Simulation summary

| Compound | Space group | Case | lab value | Theory | Remark | Magnetic moment per atom [μB per atom] |
|---|---|---|---|---|---|---|
| tetragonal FeIr4 | I4/m | - | - | r2SCAN+SOC | not the ground state | 0.72 |
| rhombohedral GdLiO2 | R-3m | - | - | HSE12s | - | 1.75 |
| trigonal BaMnWO6 | P312 | -2% uniaxial strain along [11-20] | - | DFT-PBEsol | - | 0.33 |
| tetragonal MnZnGe | P4/nmm | - | - | optB88-vdW | not the ground state | 0.72 |
| trigonal manganese diselenide | P-3m1 | on the lattice of MnS2 | MnSe2 (P-3m1): saturation moment per atom 1.3 μB (monolayer, film, approximate, MBE-grown on GaSe-seeded GaAs) | BEEF-vdW | - | 0.89 |
| trigonal EuMn2As2 | P-3m1 | - | - | DFT-HSE06 | not the ground state | 3.40 |
| triclinic MnSnF6 | P-1 | - | - | PBEsol+SOC | not the ground state | 0.62 |
| tetragonal Ca2MoInN | P4/mmm | - | - | optB86b-vdW | - | 0.19 |